Computed values

(2×1)-reconstructed Si(100) surface with each dimer atom capped by a single H, etch step (*Si)2(*SiH)SiH + H2O2(g) → (*Si)(*SiH)SiH(OH) + *Si(OH) (H2O2 breaking the Si-Si back bond; doped with As; As in place of a subsurface Si, two bonds from the site), simulation box with 1.18 nm² in-plane area / r²SCAN+rVV10 (remark: for very heavy doping, and the dopant's effect is uncertain by about 0.1 eV; other bonds change too) / change in the cell's outward dipole (after the step, with any gaseous product gone, from the surface before the step): 0.22 e Å